Computed values

* Bi2RhCoZr2 in Pm: DFT (r2SCAN) shear modulus 61.8 GPa, Young's modulus 160 GPa, Poisson ratio 0.30, density 10.1 g/cm³, hydrostatic bulk modulus 132 GPa, universal anisotropy index 0.11
* Mg2BaF8 in C2/m: DFT (r2SCAN) formation energy -3.18 eV per atom
* Pu3CeNa4S8 in R-3m: DFT (r2SCAN) energy above hull 0.0 meV/atom, cohesive energy 4.58 eV/atom, density 5.26 g/cm³
* PmNaTe2 in R-3m: r2SCAN+rVV10 shifted to the HSE06 gap refractive index at long wavelengths 2.64, electronic permittivity 6.95, refractive index at 589 nm 3.01, birefringence at long wavelengths 0.172, birefringence at 589 nm 0.316, onset of direct absorption at 1 per μm 2.77 eV